DFT results

Crystal & Symmetry & Method & Average QTAIM atomic volume of Cr [Å³] & Average QTAIM atomic volume of Co [Å³] & Average QTAIM atomic volume of Rh [Å³] \\
\hline
Cr3CoRh4 & I4/mmm & r2SCAN & 10.2 & 10.9 & 16.2 \\